Simulation summary

the gas-phase dissociation Co(C2Me2)(CO)(NO) → Co(C2Me2)(CO) + NO, C2Me2: 2-butyne by B2GP-PLYP-D3(BJ)//ωB97X-D3(BJ) (remark: not checked against measurements; spin-contaminated; an electronic state is unsure) → bond dissociation energy at 0 K 2.35 eV
diamond cubic elemental silicon [Fd-3m, no. 227], divacancy (V_Si–V_Si), overall spin moment 0 μB when the defect charge is 0, 1 μB when it is -1 by DD-r²SCAN (remark: may be a broken-symmetry spin state; the spin is unsure) → ΔQ (0/-1) 3.29 amu^½ Å, ΔR_max between charge states 0 and -1 0.24 Å
alpha-aluminium trifluoride, oxygen substituting for fluorine (O_F) by DD-RSH-CAM (remark: the host's gap may be too wide; this method missed its lab check) → trap level Et − Ev (0/1+) 5.32 eV, donor ionization energy (0/1+) 10.20 eV, acceptor ionization energy (1−/0) 8.91 eV, trap depth Ec − Et (1−/0) 6.60 eV
AlEt3 adsorbed on TiN(111), with a full layer of O in the places of the next N, and H on one O in three, 1.08 intact molecules per nm² by r²SCAN+rVV10 (remark: not checked against measurements; an idealized termination; counts from the monomer, though the vapour can be largely dimers) → Ead (negative values indicate attraction to the surface) -1.79 eV